Computed values

formula, symmetry, system, theory, remark, principal ¹³C hyperfine coupling constant of smallest magnitude [MHz], A(¹³C) principal value (second largest in magnitude) [MHz], largest-magnitude principal value of the ¹³C hyperfine tensor [MHz], core-polarization correction to the ¹³C Fermi-contact hyperfine coupling [MHz]
4H-SiC, #186, "P–O defect pair (P(C)–O(i)), 4H polytype, charge 0, spin 1/2, on the quasi-cubic site of C, about C1 symmetry, nucleus: C with 4 Si at 1.87 to 1.89 Å, 4.44 Å from the atom with the most spin", DFT-HSE06, this charge is never the stable one; probably depends on the cell's size; sensitive to the k-mesh, 38.2, 38.3, 40.0, 0.44
cubic diamond (C), -, "Al–Sn defect pair (Al(C)–Sn(C)), charge 0, spin 1/2, about Cs symmetry, nucleus: C with 3 C at 1.47 to 1.53 Å and 1 Al at 1.81 Å, 2.21 Å from the atom with the most spin", DFT-HSE06, -, 78.6, 80.6, 208, -50.8
h-BN, -, "C–H defect pair (C(N)–H(i)), at the measured lattice, charge -1, spin 1/2, about C3v symmetry, nucleus: C with 1 H at 1.29 Å and 3 B at 1.51 Å, part of the defect, 1.29 Å from the atom with the most spin", DFT-HSE06, this charge is never the stable one, 91.6, 91.6, 103, -0.73